Computed values

compound & system & method & remark & result \\
\hline
methylated a-SiO$_{2}$ representing SiOCH, with surface densities of 2.8 nm⁻² for Si-CH$_{3}$ and 1.4 nm⁻² for OH & SiH4 adsorbed, supercell area of 1.45 nm² & transition-state theory on r2SCAN+rVV10 & not checked against measurements; one patch of a glass that a learned potential made; the slab may have a lower form & Arrhenius E$_{a}$ for molecular desorption at 250 °C 0.17 eV; log10 of the pre-exponential factor for molecular desorption in s⁻¹ at 250 °C 13.8; log10 of the molecular desorption rate constant in s⁻¹ at 150 °C 11.8; log10 of the molecular desorption rate constant in s⁻¹ at 250 °C 12.2; log10 of the molecular desorption rate constant in s⁻¹ at 350 °C 12.5; log10 of the molecular desorption rate constant in s⁻¹ at 450 °C 12.6 \\
hydroxylated monoclinic ZrO$_{2}$ (-111) surface with a bridging OH density of 4.5 nm⁻² & MoOF4 adsorbed, supercell area of 1.33 nm² & transition-state theory on optB88-vdW//r2SCAN+rVV10 & not checked against measurements; includes a rearrangement of the surface & Arrhenius E$_{a}$ for molecular desorption at 250 °C 2.62 eV; log10 of the molecular desorption rate constant in s⁻¹ at 150 °C -12.9; log10 of the molecular desorption rate constant in s⁻¹ at 250 °C -6.9; log10 of the molecular desorption rate constant in s⁻¹ at 350 °C -2.9; log10 of the molecular desorption rate constant in s⁻¹ at 450 °C 0.0 \\
clean Cu(111) & NH3 adsorbed on a full inhibitor layer of acetylacetone (enol) (bound by Hacac → C5H7O2* + ½ H2; 2.7 per nm²), supercell area of 1.48 nm² & transition-state theory on r2SCAN+rVV10 & this method missed its lab check on layers' densities and losses; includes a rearrangement of the surface & Arrhenius E$_{a}$ for molecular desorption at 250 °C 0.55 eV; log10 of the pre-exponential factor for molecular desorption in s⁻¹ at 250 °C 16.7; log10 of the molecular desorption rate constant in s⁻¹ at 150 °C 10.0; log10 of the molecular desorption rate constant in s⁻¹ at 250 °C 11.3; log10 of the molecular desorption rate constant in s⁻¹ at 350 °C 12.2; log10 of the molecular desorption rate constant in s⁻¹ at 450 °C 12.8 \\
amorphous HfO2 with 6.7 OH per nm² & HfI4 adsorbed on a full inhibitor layer of ethanol (bound by EtOH + OH* → C2H5O* + H2O; 5.9 per nm²), less one molecule per cell,, 1.19 nm² cell & transition-state theory on rev-vdW-DF2//r2SCAN+rVV10 & not checked against measurements; one patch of a glass that a learned potential made; with estimated vibrations & Arrhenius E$_{a}$ for molecular desorption at 250 °C 0.56 eV; log10 of the molecular desorption rate constant in s⁻¹ at 150 °C 11.0; log10 of the molecular desorption rate constant in s⁻¹ at 250 °C 12.4 \\
NH$_{2}$/NH-terminated amorphous Si$_{3}$N$_{4}$ (4.3 NH$_{2}$/nm², 4.3 NH/nm²) & (ethylcyclopentadienyl)(pyrrolyl)ruthenium adsorbed on a full inhibitor layer of acetic acid (bound by AcOH + NH2* → C2H3O2* + NH3; 4.3 per nm²), less one molecule per cell,, supercell area of 1.16 nm² & transition-state theory on optB88-vdW//r2SCAN+rVV10 & not checked against measurements; one patch of a glass that a learned potential made; the slab has a lower form; with estimated vibrations & Arrhenius E$_{a}$ for molecular desorption at 250 °C 1.13 eV; log10 of the molecular desorption rate constant in s⁻¹ at 150 °C 4.5; log10 of the molecular desorption rate constant in s⁻¹ at 250 °C 7.1; log10 of the molecular desorption rate constant in s⁻¹ at 350 °C 8.8 \\
clean W(110) & butylsilane adsorbed, supercell area of 1.13 nm² & transition-state theory on optB88-vdW//r2SCAN+rVV10 & not checked against measurements & Arrhenius E$_{a}$ for molecular desorption at 250 °C 2.86 eV; log10 of the molecular desorption rate constant in s⁻¹ at 150 °C -15.4; log10 of the molecular desorption rate constant in s⁻¹ at 250 °C -8.9; log10 of the molecular desorption rate constant in s⁻¹ at 350 °C -4.5; log10 of the molecular desorption rate constant in s⁻¹ at 450 °C -1.3 \\
clean C54-TiSi$_{2}$(001) surface & MoF6 adsorbed, supercell area of 1.57 nm² & transition-state theory on optB88-vdW//r2SCAN+rVV10 & not checked against measurements; a lower, reacted state exists; includes a rearrangement of the surface; the adsorbed molecule has a nearly broken bond; the slab has a lower form & Arrhenius E$_{a}$ for molecular desorption at 250 °C 4.06 eV; log10 of the molecular desorption rate constant in s⁻¹ at 150 °C -30.4; log10 of the molecular desorption rate constant in s⁻¹ at 250 °C -21.2; log10 of the molecular desorption rate constant in s⁻¹ at 350 °C -14.9; log10 of the molecular desorption rate constant in s⁻¹ at 450 °C -10.4 \\
clean TiN(100) & WF6 adsorbed on a full inhibitor layer of acetic acid (bound by AcOH → C2H3O2* + ½ H2; 5.6 per nm²), less one molecule per cell,, supercell area of 1.78 nm² & transition-state theory on r2SCAN+rVV10 & not checked against measurements; with estimated vibrations & Arrhenius E$_{a}$ for molecular desorption at 400 °C 2.49 eV; log10 of the pre-exponential factor for molecular desorption in s⁻¹ at 400 °C 17.9; log10 of the molecular desorption rate constant in s⁻¹ at 250 °C -6.1; log10 of the molecular desorption rate constant in s⁻¹ at 400 °C -0.7; log10 of the molecular desorption rate constant in s⁻¹ at 550 °C 2.6 \\
clean Mo(110) & triethylaluminium adsorbed on a full inhibitor layer of aniline (bound by aniline → C6H6N* + ½ H2; 2.6 per nm²), supercell area of 1.54 nm² & transition-state theory on r2SCAN+rVV10 & not checked against measurements; with estimated vibrations & Arrhenius E$_{a}$ for molecular desorption at 250 °C 1.19 eV; log10 of the pre-exponential factor for molecular desorption in s⁻¹ at 250 °C 19.9; log10 of the molecular desorption rate constant in s⁻¹ at 150 °C 5.7; log10 of the molecular desorption rate constant in s⁻¹ at 250 °C 8.4; log10 of the molecular desorption rate constant in s⁻¹ at 350 °C 10.3 \\
clean Ru(0001) & bis(cyclopentadienyl)dihydridomolybdenum adsorbed, supercell area of 1.01 nm² & transition-state theory on rev-vdW-DF2//r2SCAN+rVV10 & this method missed its lab check on desorption; crowded by its periodic images; the adsorbed molecule has a nearly broken bond & Arrhenius E$_{a}$ for molecular desorption at 250 °C 3.88 eV; log10 of the molecular desorption rate constant in s⁻¹ at 150 °C -28.2; log10 of the molecular desorption rate constant in s⁻¹ at 250 °C -19.3; log10 of the molecular desorption rate constant in s⁻¹ at 350 °C -13.4; log10 of the molecular desorption rate constant in s⁻¹ at 450 °C -9.1 \\
OH-terminated amorphous Al$_{2}$O$_{3}$ (7.2 OH nm⁻²) & pyrrole adsorbed, supercell area of 1.11 nm² & transition-state theory on r2SCAN+rVV10 & not checked against measurements; includes a surface proton's move; one patch of a glass that a learned potential made; the slab has a lower form & Arrhenius E$_{a}$ for molecular desorption at 250 °C 0.88 eV; log10 of the pre-exponential factor for molecular desorption in s⁻¹ at 250 °C 16.6; log10 of the molecular desorption rate constant in s⁻¹ at 150 °C 6.1; log10 of the molecular desorption rate constant in s⁻¹ at 250 °C 8.1; log10 of the molecular desorption rate constant in s⁻¹ at 350 °C 9.5; log10 of the molecular desorption rate constant in s⁻¹ at 450 °C 10.4 \\
Cu$_{2}$O(100) slab with 5.6 bridge-bonded OH per nm² (native Cu oxide model) & dicarbonyl(cyclopentadienyl)(ethyl)ruthenium adsorbed, supercell area of 1.43 nm² & transition-state theory on HSE06-D3(BJ)//r2SCAN+rVV10 & not checked against measurements & Arrhenius E$_{a}$ for molecular desorption at 250 °C 0.81 eV; log10 of the molecular desorption rate constant in s⁻¹ at 150 °C 8.0; log10 of the molecular desorption rate constant in s⁻¹ at 250 °C 9.9; log10 of the molecular desorption rate constant in s⁻¹ at 350 °C 11.1; log10 of the molecular desorption rate constant in s⁻¹ at 450 °C 12.0 \\